[r2SCAN+rVV10] ScRhNiZn (F-43m), neutral Rh on the Sc site, 32-atom simulation cell: density of states within about 0.4 eV of the Fermi level = 0.478 states/eV per atom
[BEEF-vdW] Co3Si (P63/mmc): density of states within about 0.4 eV of the Fermi level = 1.402 states/eV per atom
[DFT (r2SCAN)] Ca2Pt4GaSi3 (P-4m2), neutral Pt on the Si site (5-fold site), 40-atom simulation cell: density of states within about 0.4 eV of the Fermi level = 0.458 states/eV per atom
[hybrid DFT (HSE06)] YSc2Pd4In (R-3m), neutral Y-on-In antisite, 32-atom cell: density of states within about 0.4 eV of the Fermi level = 0.493 states/eV per atom
[DFT (LDA)] Hf5CdSi4 (P1), near configuration: density of states within about 0.4 eV of the Fermi level = 0.515 states/eV per atom
[r2SCAN+SOC] CaNb6Sn6 (P6/mmm), Sn-site Ga (site 1 of 3), on 1 of 12 sublattice sites: density of states within about 0.4 eV of the Fermi level = 0.535 states/eV per atom
[LDA (VWN)] Cu3Au-type Pt3In: density of states within about 0.4 eV of the Fermi level = 0.716 states/eV per atom
[DFT (r2SCAN)] Co2B (I4/mcm), Co-site Be, on 1 of 16 sublattice sites: density of states within about 0.4 eV of the Fermi level = 0.650 states/eV per atom, spin polarisation near the Fermi level = -59.61 %, net spin moment of the cell = 18.75 μB, largest spin moment on one atom = 1.493 μB
[DFT (LDA)] MgLa2Ni3Sb4 (P-4m2): density of states within about 0.4 eV of the Fermi level = 0.389 states/eV per atom
[DFT (PBEsol)] CaPd6Cu6 (C2/m): density of states within about 0.4 eV of the Fermi level = 0.401 states/eV per atom
[hybrid DFT (HSE06)] Ta5VC3 (P3m1), neutral Ta vacancy (site 1 of 5), 36-atom cell: density of states within about 0.4 eV of the Fermi level = 0.287 states/eV per atom
[BEEF-vdW] Magnéli phase Ti5O9: density of states within about 0.4 eV of the Fermi level = 0.542 states/eV per atom, spin polarisation near the Fermi level = 38.81 %, largest spin moment on one atom = 0.520 μB
[r2SCAN+rVV10] ZrTiTe4 (P2/m), Ag substituting for Zr, 1 in 4: density of states within about 0.4 eV of the Fermi level = 0.413 states/eV per atom
[r2SCAN+SOC] NbPt9Ga2 (P4/mmm), Ga-site Cd, on 1 of 4 sublattice sites: density of states within about 0.4 eV of the Fermi level = 0.473 states/eV per atom
[DFT (r2SCAN)] Sc5SiSe3S (Cm): density of states within about 0.4 eV of the Fermi level = 0.452 states/eV per atom, shear modulus (Hill average) = 54.98 GPa, Young's modulus (Hill average) = 136.1 GPa, energy of mixing from Sc5SiSe4 and Sc5SiS4 in the I4/m structure = 6.788 meV/atom, Poisson's ratio (Hill average) = 0.238, longitudinal speed of sound in a polycrystal = 6.064 km/s
[r2SCAN-L] AlB6P5As2 (Cm): density of states within about 0.4 eV of the Fermi level = 0.130 states/eV per atom
[r2SCAN+D3(BJ)] Hf4Zr3N8 (C2/m): density of states within about 0.4 eV of the Fermi level = 0.196 states/eV per atom
[rev-vdW-DF2] Ca3Pd4Al4 (I-42m): density of states within about 0.4 eV of the Fermi level = 0.480 states/eV per atom
[hybrid DFT (HSE06)] Ti2NbAl9 (I4/mmm), neutral Al on the Nb site, 48-atom simulation cell: density of states within about 0.4 eV of the Fermi level = 0.246 states/eV per atom
[DFT (PBEsol)] PtAgF4 (Fmmm), Hg substituting for Ag, 1 in 4: density of states within about 0.4 eV of the Fermi level = 0.944 states/eV per atom
[DFT (PBEsol)] Y8Ge5Te (I-4), Ge-site Si (site 1 of 2), on 1 of 10 sublattice sites: density of states within about 0.4 eV of the Fermi level = 0.660 states/eV per atom
[DFT (PBEsol)] Zr3NbC4 (Cmmm), Zr-site Hf (site 1 of 2), on 1 of 12 sublattice sites: density of states within about 0.4 eV of the Fermi level = 0.255 states/eV per atom
[DFT (PBEsol)] Ti4Ga2Sn3Ge3 (Cm): density of states within about 0.4 eV of the Fermi level = 0.404 states/eV per atom, energy of mixing from Ti2GaGe3 and Ti2GaSn3 in the Amm2 structure = 42.96 meV/atom
[HSE12s] MoIr6Rh (P-6m2): density of states within about 0.4 eV of the Fermi level = 0.812 states/eV per atom
[MS2] Nb4W3C3N4 (P3m1): density of states within about 0.4 eV of the Fermi level = 0.191 states/eV per atom
[TM] CsTe2O6 (Fd-3m): density of states within about 0.4 eV of the Fermi level = 0.060 states/eV per atom
[optB88-vdW] Y2Ni4CuAs3 (P-4m2), neutral Ni-on-As antisite (5-fold site), 30-atom cell (remark: doubtful: the average over energy may be far from the value at the Fermi level itself, and can even change the other way): density of states within about 0.4 eV of the Fermi level = 0.641 states/eV per atom
[DFT (PBEsol)] A15 Mo3Ge, Mo-site Nb, on 1 of 24 sublattice sites: density of states within about 0.4 eV of the Fermi level = 0.495 states/eV per atom
[DFT (r2SCAN)] Nb4WSe10 (Cm), neutral Se vacancy defect (site 6 of 10), 45-atom simulation cell: density of states within about 0.4 eV of the Fermi level = 0.568 states/eV per atom
[hybrid DFT (HSE06)] Ca3Mg3In8 (C2/m), neutral Mg vacancy defect (next to 4 In and 4 Mg), 28-atom simulation cell: density of states within about 0.4 eV of the Fermi level = 0.307 states/eV per atom
[HSE12s] LaZn5Ga7 (C2), neutral Zn vacancy defect (next to 6 Ga and 4 Zn), 26-atom simulation cell: density of states within about 0.4 eV of the Fermi level = 0.299 states/eV per atom
[DFT (PBEsol)] L12 TiAl3 (Pm-3m), Al-site Ga, on 1 of 48 sublattice sites: density of states within about 0.4 eV of the Fermi level = 0.539 states/eV per atom